Computed values

PBEsol run on Fe2BiO (I41/amd) finished: magnetic moment = 0.00 μB per atom
PBEsol+U run on Mg2VO3 (Immm), uniaxial strain ε = +2% along [010] finished: magnetic moment = 0.00 μB per atom
BEEF-vdW run on RuTiTaO6 (P42nm) finished: magnetic moment = 0.11 μB per atom
MGGAC run on PuPt5 (R3m) finished: magnetic moment = 0.00 μB per atom
PBEsol run on Co2Pt2Ni (Imm2), under biaxial strain of -2.25% in the (001) plane finished: magnetic moment = 0.97 μB per atom
optPBE-vdW run on FeRh2Pt3 (P3m1) finished: magnetic moment = 0.43 μB per atom
r2SCAN+SOC run on NpOs2Si2 (I4/mmm) finished: magnetic moment = 0.64 μB per atom
LDA (VWN) run on HfZrIr2Co2In2 (P-4m2) finished: magnetic moment = 0.21 μB per atom
vdW-DF-C09 run on PtCuF6 (R-3), at a pressure of 4 GPa (remark: doubtful: the cells may be in different spin or electronic states, so their differences needn't come from the stated change) finished: magnetic moment = 0.12 μB per atom
OFR2 run on Co3Ni7 (C2/m) finished: magnetic moment = 0.99 μB per atom
PBEsol+SOC run on Hf5CrN6 (C2/m) (remark: not the ground state) finished: magnetic moment = 0.00 μB per atom
r2SCAN run on CsCrTeO6 (P312), at a pressure of 5 GPa finished: magnetic moment = 0.11 μB per atom
B3PW91 run on super-tetragonal BiFeO3 finished: magnetic moment = 0.00 μB per atom; vs expt.: BiFeO3 (perovskite): saturation moment per atom 0.01 μB (in a saturating field, 5 K, weak ferromagnetism of canted antiferromagnet, epitaxial film, SQUID magnetometry)
HSE06 run on MnPdSb4 (P2/m), moments alternating up-down-up-down finished: magnetic moment = 0.00 μB per atom
r2SCAN run on Ta4Co3Ir3Al6 (Fmm2), Fmm2 ordering, 50% unlike pairs finished: magnetic moment = 0.32 μB per atom
r2SCAN run on Sc2CrMnCSi2 (Cm), Cm order with 100% unlike pairs (remark: doubtful) finished: magnetic moment = 0.04 μB per atom
r2SCAN run on Fe7Ni3 (C2/m), uniaxial strain ε = -1% along [001] finished: magnetic moment = 2.10 μB per atom; vs expt.: unstrained Fe0.7Ni0.3 (alloy, fcc, Fm-3m): saturation moment per atom 1.16 μB (powder, 5 K, 5 μm single-crystal particles, magnetization curve extrapolation)
TASK run on Hf2VAl (P4/mmm), in the unit cell of Hf2VIn finished: magnetic moment = 0.47 μB per atom
PBEsol run on Co2AlSi (Fm-3m), collinear AFM, moments changing sign from one (001) plane to the next finished: magnetic moment = 0.00 μB per atom
r2SCAN+SOC run on C12H11Cl3CoN6 (P-1) finished: magnetic moment = 0.09 μB per atom
rVV10 run on V2MoS2Se4 (P3m1) finished: magnetic moment = 0.21 μB per atom
HSE06 run on CuMn2Se4 (C2/m) finished: magnetic moment = 1.00 μB per atom
r2SCAN run on TiNiCo6 (P4/mmm), P4/mmm order with 33% unlike pairs (remark: doubtful) finished: magnetic moment = 1.14 μB per atom
PBEsol run on Rh6CuNiAl4 (I4/mmm) finished: magnetic moment = 0.12 μB per atom